DFT results

reaction Ru(acac)3* → Ru(CH3C(O)CHC(CH2)O)(acac)2* + H* on Ru(0001) precovered with 5.0 O per nm², 1.59 nm² cell, acac: acetylacetonate by r2SCAN+rVV10//rev-vdW-DF2 (remark: the same calculation in rev-vdW-DF2 missed its lab check on clean surfaces' barriers) -> transition-state energy relative to the adsorbed reactant 0.14 eV, coverage-induced shift of the transition-state energy from its clean-surface value, both relative to the gas phase 0.49 eV
Mo(CH$_2$CHCHCH$_2$)$_2$(ads) → Mo(CH$_2$CHCHCH$_2$)(CH$_2$CHCHCH)(ads) + H(ads) on the Mo(110) surface by rev-vdW-DF2 (remark: this method missed its lab check; the barrier may be far too high, as the path may not begin at the reactant's lowest pose) -> transition-state energy relative to the adsorbed reactant 0.96 eV
decomposition of adsorbed Rh(CH$_2$CHCH$_2$)$_3$ to adsorbed Rh(CH$_2$CHCH$_2$)$_2$ and adsorbed CH$_2$CHCH$_2$ on Rh(111) with 5.1 preadsorbed H atoms per nm², lateral cell area: 1.57 nm² by r2SCAN+rVV10//rev-vdW-DF2 (remark: the same calculation in rev-vdW-DF2 missed its lab check on clean surfaces' barriers; only an estimate, as no saddle converged; the slab's lower magnetic state isn't used) -> transition-state energy relative to the adsorbed reactant 0.44 eV
the reaction CH2C* → CH2* + C* on Si-terminated C49-TiSi2(021) (axes a < c < b) by r2SCAN+rVV10//rev-vdW-DF2 (remark: the same calculation in rev-vdW-DF2 missed its lab check) -> transition-state energy relative to the adsorbed reactant 1.03 eV
reaction Mo(N(CH3)2)4* → Mo(N(CH3)2)3* + N(CH3)2* on Si-terminated tetragonal MoSi2(112) precovered with 15.7 Si per nm², lateral cell area: 1.65 nm² by r2SCAN+rVV10//rev-vdW-DF2 (remark: the same calculation in rev-vdW-DF2 missed its lab check on clean surfaces' barriers; the surface itself rearranges; the layer rearranges into a lower form than its reference; an adsorbed state may be short-lived; the barrier may be too high, as the path starts above the reactants' lowest state; the search may have missed a lower arrangement of the layer; the layer is metastable) -> transition-state energy relative to the adsorbed reactant 0.69 eV
decomposition of adsorbed CCHCHC(C)O to adsorbed CCHCHCO and adsorbed atomic carbon on the Ir(211) surface by r2SCAN+rVV10//rev-vdW-DF2 (remark: the same calculation in rev-vdW-DF2 missed its lab check; the barrier may be far too high, as the path may not begin at the reactant's lowest pose) -> transition-state energy relative to the adsorbed reactant 1.76 eV
surface reaction SiClI$_2$* → SiClI* + I* on the Si-terminated IrSi(011) surface (axes b < a < c) by RPBE//rev-vdW-DF2 -> transition-state energy relative to the adsorbed reactant 0.06 eV
Al(N(CH$_3$)$_2$)3I* → Al(N(CH$_3$)$_2$)2I* + N(CH$_3$)$_2$* on the Al/Sc-terminated Al$_3$Sc(111) surface by optB88-vdW//rev-vdW-DF2 (remark: the same calculation in rev-vdW-DF2 missed its lab check) -> transition-state energy relative to the adsorbed reactant 0.72 eV
reaction C6H6* → CHCHCHCHCHCH* on Al-terminated γ-TiAl(110) by RPBE//rev-vdW-DF2 (remark: the reactant is unbound in this method, so this means little) -> transition-state energy relative to the adsorbed reactant 2.20 eV
reaction SiOCH3* → CH3O* + Si* on Si-terminated HfSi(210) (axes b < c < a) by r2SCAN+rVV10//rev-vdW-DF2 (remark: the same calculation in rev-vdW-DF2 missed its lab check) -> transition-state energy relative to the adsorbed reactant 0.50 eV